First-principles data

PBE gives rhombohedral CuSbOS (R3m) (8 GPa) an ε(0) of 24.